Formula & Method & Remark & Standard deviation over sites of the lowest single-hop barrier (charge +1, the proton moves to another O) [eV] & Standard deviation over sites of the lowest single-hop barrier (charge -1, from H on metal to a hydroxyl) [eV] \\
\hline
hydrogen interstitial (H_i) in amorphous Ga-Zn oxide with Ga:Zn = 2:1 & HISS & a learned potential made the glass; not checked against measurements & 0.41 & 0.49 \\